Crystal & Case & Method & Remark & Arrhenius activation energy of the reaction from the adsorbed state at 250 °C [eV] & log10 of the prefactor of the reaction from the adsorbed state in s⁻¹ at 250 °C & log10(k/s⁻¹) from the adsorbed state at 250 °C & log10 of the back-reaction rate constant in s⁻¹ at 250 °C & log10 of the reaction probability per surface collision at 250 °C \\
\hline
amorphous SiO2 with 4.1 OH/nm² & reaction O-H* + CoCp2 → O-Co(C5H5)* + CpH (CoCp2 = bis(cyclopentadienyl)cobalt), 1.45 nm² supercell, gas pressure 10 Pa & transition-state theory on r²SCAN+rVV10 & this method missed its lab check on sticking probabilities; a spin crossing wasn't calculated; one patch of a glass that a learned potential made; other bonds change too; the slab has a lower form & 0.81 & 12.1 & 4.3 & 7.6 & -5.3 \\